r2SCAN+rVV10 gives the band of the antisymmetric Si-O stretch of O bonded to two Si (the lower in wavenumber of 2 such; one mode per cell) at the reacting site after the step O-H* + O-SiMe2(NMe2)* → (O)2SiMe2* + HNMe2 (earlier: SiMe2(NMe2)2 binds at O-H and loses NMe2 as HNMe2) on amorphous SiO2 slab bearing 4.1 OH per square nanometer of surface (1.5 nm² per periodic cell) (remark: not checked against measurements; one small patch, and a learned potential made the glass; the product may have lower forms) an IR intensity per cell from the dynamic dipole normal to the surface of 0.3 km/mol.